1. monoclinic Ge3SSeTe (010) (Cm, No. 8), film thickness 6.0 Å: rev-vdW-DF2 ionization potential 5.18 eV